Calculated properties

CsNa2TaSeS3 (Cm) by DFT (PBEsol) -> longitudinal speed of sound in a polycrystal 2.773 km/s, transverse speed of sound in a polycrystal 1.382 km/s, elastic Debye temperature 149.6 K